{"formula": "W on Hf's site near the interface of amorphous HfO2 on amorphous InGa3Zn2O8", "case": "0.6 Å into the amorphous HfO2 from interface 2, at a site bonded to 6 O", "xc": "TASK", "remark": "one site in one model; the same calculation in HSE06 missed its lab check", "transition level above valence band of amorphous InGa3Zn2O8 (+2/+1) [eV]": 2.27}